Calculated properties

In dangling bond (backed by two P and one O) with Si in place of the In near the interface of HfO2 on In-terminated InP(001), 1.0 Å into the InP from interface 2, the lower cation-terminated (001) face of InP against HfO2 | r2SCAN meta-GGA (remark: one site in one model; not checked against measurements) | passivation reaction energy (negative if exothermic) exchanging atoms with Si and tetragonal In (Fermi level at mid-gap of InP) -0.83 eV
anatase (TiO₂), Sc(Ti) defect | HSE06 hybrid DFT (remark: a further charge may be stable; not checked against measurements) | highest thermodynamically stable charge state 1 e
indium zinc oxide (amorphous, 2 In per 1 Zn), Zn atom (bonded to 4 O at 1.94 to 2.03 Å), defect-free, quenched sample 8 | HSE06 on r²SCAN geometries (remark: such values missed their lab check; a learned potential made the glass) | ⁶⁷Zn NQCC (C_Q) -22.4 MHz
pristine surface of amorphous Al₂O₃, N atom (bonded to 2 C, and to Al of the surface) of intact adsorbed pyridine, coverage 0.90 per nm² | r²SCAN on r²SCAN+rVV10 geometries (remark: one small patch, and a learned potential made the glass; a bond of the surface opens; less sure, as electrons probably drifted into a level that the hole pulls down) | QTAIM charge of N in the presence of the core hole, including the hole's charge -1.28 e | number of electrons gained by the adsorbate on core-hole formation from Bader analysis, which overestimates the charge transfer 0.21